| Formula | Space group | Case | Functional | Remark | Surface energy per unit area [J/m²] |
|---|---|---|---|---|---|
| MnMgGe(001) slab | P4/nmm, #129 | - | DFT (r2SCAN) | - | 0.8 |
| Sr2MgTeO6 | C2/m | (31-1) surface | DFT (r2SCAN) | - | 1.4 |
| Al2Co3B2(061) slab | Cmmm, #65 | - | DFT (r2SCAN) | - | 1.8 |
| Co2Si3(110) slab | Pcca, #54 | spin polarization neglected | DFT (r2SCAN) | perhaps lowered by a distortion | 1.2 |
| C20H4B2F10(10-2) slab | P-1, #2 | - | r²SCAN+rVV10 | - | 0.1 |
| Ti2Si2O7(111) slab | C2/m, #12 | - | DFT (r2SCAN) | - | 1.1 |
| CaRbPS4(012) slab | P21/m, #11 | - | DFT (r2SCAN) | - | 0.2 |
| KHS3(10-1) slab | P21, #4 | - | r²SCAN+rVV10 | - | 0.3 |
| Ca2NF(0001) slab | R-3m, #166 | - | DFT (r2SCAN) | - | 0.7 |
| Pd5Mn(10-10) slab | P-62m, #189 | - | DFT (r2SCAN) | - | 1.8 |
| Ca3P2(10-11) slab | P-3m1, #164 | - | DFT (r2SCAN) | perhaps lowered by a distortion | 0.7 |
| Fe8Co2Cu | C2/m | (010) surface | DFT (r2SCAN) | - | 2.5 |
| half-Heusler SnPtMn(110) slab | - | - | DFT (r2SCAN) | - | 1.2 |
| IrBa3O6(001) slab | C2/m, #12 | - | DFT (r2SCAN) | - | 0.8 |
| HfAg2Ba2Se5(31-1) slab | C2/m, #12 | - | r²SCAN+rVV10 | - | 0.5 |
| ScV2Ga4 | I4/mmm | (112) surface | DFT (r2SCAN) | - | 1.6 |